DFT results

Q: What does DFT-LDA give for the Al2SeS(100) surface (space group Pmn21) (5.6 Å thick layer) (remark: doubtful: it includes the strain energy of another functional's geometry)?
A: The surface energy is 0.78 J/m².

Q: What does DFT (PBEsol) give for the (11-20) surface of GaAl3Sb4 (space group R3m) (8.7 Å film)?
A: The surface energy is 0.60 J/m².

Q: What does DFT (PBE) give for the (11-20) surface of YSi2 (space group P6/mmm) (8.1 Å film) (remark: doubtful: it includes the strain energy of another functional's geometry)?
A: The surface energy is 0.57 J/m².

Q: What does PET-MAD-S 1.6 (machine-learned potential) give for the YSc4N5(110) surface (space group I4/m) (5.1 Å thick layer)?
A: The surface energy is 2.18 J/m².